With r2SCAN+U, we obtain for CrSnVO6 (P42nm, #102) (for T = 300 K) an ω at 50% κ_ph accumulation of 73 cm-1 and an ω at 90% κ_ph accumulation of 240 cm-1.

With DFT (r2SCAN), we obtain for beta-BaCu4S3 (remark: has imaginary modes) a wavenumber of the most imaginary phonon mode of -24 cm-1.

Calculations on wurtzite-derived zinc silicon nitride with DFT (r2SCAN) yield a lattice dilation term of the bandgap temperature coefficient at 300 K of -0.11 meV/K, an implicit (lattice dilation) part of the zero-point bandgap correction of -67 meV and a band gap shift at 300 K due to zero-point and thermal lattice expansion of -83 meV.

With DFT (r2SCAN), we obtain for MgHgS2 (P-4m2, #115) (for T = 300 K) a single-grain lattice thermal conductivity κ_l (a axis, 100 nm grain) of 2.5 W m⁻¹ K⁻¹, a lattice thermal conductivity κ_L of an individual 100 nm crystallite along the b axis of 2.5 W m⁻¹ K⁻¹ and a lattice thermal conductivity along the c axis within a single 100 nm grain of 0.85 W m⁻¹ K⁻¹.

Calculations on BaNiO3-type barium titanium selenide with HSE06 with spin–orbit coupling yield a conductivity-to-relaxation-time ratio (undoped, a direction, 300 K) of 2.5 ×10¹⁸ per Ω m s, a conductivity-to-relaxation-time ratio (undoped, a direction, 600 K) of 6.7 ×10¹⁸ per Ω m s, a conductivity-to-relaxation-time ratio (undoped, a direction, 900 K) of 11 ×10¹⁸ per Ω m s, an intrinsic σ/τ along c at 300 K of 5.3 ×10¹⁸ per Ω m s, an intrinsic σ/τ along c at 600 K of 15 ×10¹⁸ per Ω m s and an intrinsic σ/τ along c at 900 K of 29 ×10¹⁸ per Ω m s.

Calculations on cubic strontium difluoride with DFT (r2SCAN) yield a frequency of the strongest IR mode of 221 cm-1, a maximum IR mode intensity of 632 km/mol, a summed IR intensity ΣI_IR of 632 km/mol and a largest ω_LO among the polar modes of 388 cm-1. Experiment gives it a zone-centre LO phonon of 366 cm⁻¹ (fluorite).

Calculations on LaRh3 (R-3m, #166) with DFT (r2SCAN) yield a critical temperature T_c (Coulomb pseudopotential μ* = 0.10) of 7.0 K and a critical temperature T_c (Coulomb pseudopotential μ* = 0.16) of 4.8 K.

Calculations on Nb2O3 (C2/c) with HSE06 with spin–orbit coupling yield a relaxation-time-normalized conductivity at 300 K (undoped, third-highest principal value) of 33 ×10¹⁸ per Ω m s, a relaxation-time-normalized conductivity at 600 K (undoped, third-highest principal value) of 34 ×10¹⁸ per Ω m s and a relaxation-time-normalized conductivity at 900 K (undoped, third-highest principal value) of 36 ×10¹⁸ per Ω m s.